Simulation summary

Within r2SCAN+rVV10, Hf(NEtMe)4 adsorbed on TiN(111), with a full layer of O in the places of the next N, and H on one O in three (coverage 0.62 per nm², intact) (remark: an idealized termination; at best metastable, as a reacted form is lower in r2SCAN+rVV10) is found to have a deformation energy of the surface of 0.13 eV, a deformation energy of the adsorbate of 0.38 eV, an interaction energy of the deformed adsorbate and surface of -1.65 eV and a nonlocal dispersion term of the adsorption energy of -0.87 eV.